According to rev-vdW-DF2, an ordered monolayer of the carboxylic acid C9H18O2 (R-COOH → RCOO* + ½ H2, R = octyl) on bare Cu(111) (remark: not checked against measurements; a small difference, which magnifies errors) has a reaction energy per additional molecule as coverage goes from 3.64 to 4.55 nm⁻² (negative if favourable) of -1.3 eV and a reaction energy per additional molecule as coverage goes from 4.55 to 5.21 nm⁻² (negative if favourable) of -0.9 eV.